First-principles data

Formula  Space group  System  Theory  Remark  Result
3C-SiC  -  carbon vacancy (V_C), total magnetic moment 1 μB for q = +1 and 0 μB for q = 0  HISS  a lower electronic state was found; such values missed their lab check  ΔE_rel at q = +1, initial geometry q = 0 0.81 eV; S (q = +1, from the q = 0 geometry) 19; effective vibrational quantum ħΩ at charge +1 along the generalized coordinate Q between charge states +1 and 0 39 meV; ΔE_rel at q = 0, initial geometry q = +1 0.71 eV; S (q = 0, from the q = +1 geometry) 16; effective vibrational quantum ħΩ at charge 0 along the generalized coordinate Q between charge states +1 and 0 41 meV
HfZrO4  Pc  Ga on Hf's site next to a vacancy of O, on the O site with 2 Hf + 1 Zr neighbours at a mean 2.11 Å, net spin 1 μB at charge +2 and 0 μB at charge +1  DD-r2SCAN  such values missed their lab check  vertical emission energy for recombination of a conduction band electron with the defect in charge state +2 3.89 eV
S2 W1  P6_3/mmc, #194  2H structure, (0001)[1-100] shear strain applied, other strain components free to relax  r2SCAN+rVV10  this method missed its lab check  ideal shear strength (first maximum of the true stress) 0.60 GPa; ideal-strength-to-shear-modulus ratio 0.036
Mo3Al  Pm-3n  Cd on Al's site  r2SCAN  not checked against measurements  heat of solution of cadmium (references: bulk Cd and bulk Al) 2.39 eV